First-principles data

HSE06+D3 predicts that ordered SbSe₀.₅S₁.₅ (Cm, monoclinic) has a mixing enthalpy with respect to C2/m SbSe₂ and C2/m SbS₂ of 2.958 meV atom⁻¹.
HSE06+D3(BJ) gives a freestanding sheet of HfTi₂Se₆ (P3̄1m, trigonal) (2 layers) a calculated direct band gap of 0.966 eV.
PET-OMat-S (machine-learned potential) gives ordered Rb₀.₅Li₀.₅Cl (P4/nmm, tetragonal) (remark: doubtful: the cell is unstable against strain in DFT) a single-crystal elastic constant C11 of 22.25 GPa, a single-crystal elastic constant C12 of 30.79 GPa, a single-crystal elastic constant C13 of 5.45 GPa, a single-crystal elastic constant C33 of 33.37 GPa and a single-crystal elastic constant C44 of 5.60 GPa.
r2SCAN+SOC gives a neutral Sb antisite on the Ta site in Zr₅TaSb₂ (C2/c, monoclinic) (32-atom cell) an average DOS within approximately ±0.4 eV of the Fermi level of 0.779 states/eV per atom.
HSE06 gives Y-site Lu in Y₂CoS₂Te₂O₁₄ (P1̄, triclinic) (1 in 4) a calculated largest gap near EF of 4.706 eV, a calculated HOMO-LUMO gap of 4.706 eV, a net spin magnetic moment per cell of 6 Bohr magnetons and a max. atomic spin moment ms of 2.695 Bohr magnetons.
r2SCAN+SOC predicts that a neutral S antisite on the Bi site in Y₅Bi₄S (I4/m, tetragonal) (30-atom cell) has an average DOS within approximately ±0.4 eV of the Fermi level of 0.318 states/eV per atom.
r2SCAN+rVV10 gives CrN₂ (P6̄m2, hexagonal) (remark: doubtful: it includes the strain energy of another functional's geometry) a formation energy per atom of -0.4 eV per atom.
SG4 predicts that Ti-site Pb (site 3 of 3) in Hf₂Zr₂Ti₃N₇ (R3m, rhombohedral) (11.1% Pb) has an average DOS within approximately ±0.4 eV of the Fermi level of 0.349 states/eV per atom.
r2SCAN+D3(BJ) predicts that Nb-site W (site 3 of 3) in 4H-NbSe₂ (1 in 12) has an average DOS within approximately ±0.4 eV of the Fermi level of 0.685 states/eV per atom.
MS1 gives a freestanding sheet of NbWS₃Se (P2₁/m, monoclinic) (1 layer) a calculated E_gap of 0.0 eV.
HISS predicts that the (001) face of TlNiO₃ (Pnma, orthorhombic) (7.8 Å film) has a max. atomic spin moment ms of 1.069 Bohr magnetons.
r2SCAN+rVV10 gives the (110) face of Zr₃Fe₂Rh (P4/mmm, tetragonal) (9.0 Å film) a net spin moment of 0.3 Bohr magnetons per atom.
PBEsol gives the (101̄0) face of Zr₃IrRh₂Zn₃ (P6̄2m, hexagonal) (6.3 Å film) a surface energy of 2.1 J/m^2.
HSE06 predicts that the (110) surface of Y3Cu4Zn2 (C2/m) (11.6 Å film) has a calculated E_gap of 0.0 eV.
PBEsol gives the (100) face of Co₆Pd (I4/mmm, tetragonal) (3.8 Å film) a surface energy of 2.6 J/m^2.
BLYP predicts that the (100) face of HfTi₂C (Cmmm, orthorhombic) (6.9 Å film) has a calculated E_gap of 0.0 eV.